Calculated properties

According to r²SCAN, from the optical spectrum, MgAuGa4 [I4/mcm, #140] has a Drude plasma frequency of 5.20 eV.
At the r²SCAN, from the optical spectrum level, Ca2CuZn [Amm2, #38] shows a Drude plasma frequency of 4.87 eV.
At the r²SCAN, from the optical spectrum level, K2Au [Pnma, #62] shows a Drude plasma frequency of 2.57 eV.
According to r²SCAN, from the optical spectrum, HfTaB4 [Immm, #71] has a Drude plasma frequency of 7.22 eV.
At the PBEsol, from the optical spectrum level, Li12Zn3Al3Sn2 [Imm2, #44] (wavelength: 800, thickness: 10) shows a Drude plasma frequency of 4.87 eV.
According to r²SCAN, from the optical spectrum, Rh3S8 [R-3, #148] has a Drude plasma frequency of 2.14 eV.
According to r²SCAN, from the optical spectrum, ScNiSi [Pnma] has a Drude plasma frequency of 3.38 eV.
According to r²SCAN, from the optical spectrum, Mg2RuZn [Fm-3m, #225] has a Drude plasma frequency of 5.42 eV.
According to r²SCAN+rVV10, from the optical spectrum, PdTeSe [P-3m1, #164] has a Drude plasma frequency of 5.17 eV.
According to r²SCAN, from the optical spectrum, AgIr2S4 [Fd-3m, #227] has a Drude plasma frequency of 2.10 eV.
According to PBEsol, from the optical spectrum, Li4RhH4 [I4/m, #87] (wavelength: 633, thickness: 10) has a Drude plasma frequency of 4.01 eV.
According to r²SCAN, from the optical spectrum, Li2Mg2In [R-3m, #166] has a Drude plasma frequency of 5.22 eV.
According to r²SCAN+rVV10, from the optical spectrum, Na3NiGaSi [P-3m1] has a Drude plasma frequency of 4.47 eV.
At the r²SCAN+rVV10, from the optical spectrum level, RbTh2Se6 [Immm] shows a Drude plasma frequency of 3.20 eV.
At the PBEsol, from the optical spectrum level, BaMg2Al3 [P6/mmm] (wavelength: 250, thickness: 10) shows a Drude plasma frequency of 5.24 eV.
According to r²SCAN+rVV10, from the optical spectrum, Hf2SnC MAX phase [P63/mmc] has a Drude plasma frequency of 5.29 eV.
According to r²SCAN, from the optical spectrum, YPt2Al2 [P4/nmm] has a Drude plasma frequency of 4.16 eV.
According to r²SCAN, from the optical spectrum, Ba2Rh3Ir2B4 [Fmmm, #69] (wavelength: 633, thickness: 10) has a Drude plasma frequency of 3.00 eV.
According to r²SCAN, from the optical spectrum, SrCd3 [Cmcm] has a Drude plasma frequency of 4.63 eV.
According to r²SCAN, from the optical spectrum, CaPtGa [Pnma, #62] has a Drude plasma frequency of 4.37 eV.
At the r²SCAN, from the optical spectrum level, Ca2Pd2Cd [Immm, #71] shows a Drude plasma frequency of 5.20 eV.
At the r²SCAN+rVV10, from the optical spectrum level, Y7Ru2Rh4Cl2 [I4/mmm] (wavelength: 633, thickness: 10) shows a Drude plasma frequency of 3.32 eV.
At the PBEsol, from the optical spectrum level, Au3Cd [P63/mmc] (wavelength: 633, thickness: 10) shows a Drude plasma frequency of 7.76 eV.
According to r²SCAN+rVV10, from the optical spectrum, Li7Pt4Bi4 [P-43m, #215] has a Drude plasma frequency of 5.33 eV.